Computed values

Al<sub>4</sub>Lu<sub>3</sub>Eu (space group I4/mmm)
functional: PBE
average volume per atom: 23 Å^3/atom

Ni<sub>2</sub>B (space group I4/mcm)
functional: the RPA on formation and cohesion (on PBEsol's orbitals)
formation energy in the random phase approximation: -0.23 eV/atom
experimental value: formation enthalpy -63.8 kJ/mol (tetragonal, 298 K)